First-principles data

| Crystal | Symmetry | System | Functional | Result |
|---|---|---|---|---|
| lithium metathiogermanate (Li2GeS3) | Cc | - | PBE | lattice parameter a 6.661 Å; b lattice parameter 12.01 Å; length of lattice vector c 6.490 Å; density ρ 2.420 g/cc; mean nearest-neighbor separation 2.285 Å; β (conventional cell) 105.0 ° |
| MoSSe | P-3m1 | selenium-site nitrogen, doped with 12.5% nitrogen, biaxially strained by -3% in the ordered crystal's own (0001) plane | PBE+D3(BJ) | lattice parameter a 3.115 Å; length of lattice vector c 12.45 Å; average of the 3 shortest interatomic distances from the doping site 1.982 Å; lattice volume change on a per-atom basis -0.867 % |
| silica (SiO2) | I4_1/amd | oxygen-site nitrogen, doped with 5% nitrogen | PBE | lattice parameter a 3.549 Å; length of lattice vector c 8.581 Å; average of the 3 shortest interatomic distances from the doping site 1.825 Å; lattice volume change on a per-atom basis 0.601 % |
| BCNb2Sc2 | Cm | carbon-site sulfur (next to 4 Nb and 2 Sc), 1-in-4 replacement | PBE | lattice parameter a 11.43 Å; b lattice parameter 6.521 Å; length of lattice vector c 6.598 Å; average of the 6 shortest interatomic distances from the doping site 2.438 Å; lattice volume change on a per-atom basis 2.403 % |
| W2MoSi6 | Fmmm | Ge substituting for Si (next to 3 Mo, 5 Si and 2 W), 1 in 18 | r2SCAN | lattice parameter a 4.549 Å; b lattice parameter 7.829 Å; length of lattice vector c 13.65 Å; average of the 10 shortest interatomic distances from the doping site 2.642 Å; lattice volume change on a per-atom basis 0.672 % |
| Cd3MgS2Se2 | Cmm2 | - | r2SCAN | lattice parameter a 8.414 Å; b lattice parameter 8.431 Å; length of lattice vector c 5.951 Å |
| CNbV | P3m1 | - | PBEsol | lattice parameter a 2.999 Å; length of lattice vector c 4.718 Å; density ρ 7.044 g/cc; mean nearest-neighbor separation 2.076 Å; minimum interatomic distance 2.031 Å |
| chalcopyrite magnesium germanium arsenide | - | - | r2SCAN | lattice parameter a 5.956 Å; length of lattice vector c 11.11 Å; density ρ 4.158 g/cc; mean nearest-neighbor separation 2.482 Å; mean interatomic distance between germanium and its 4 nearest neighbouring atoms 2.439 Å |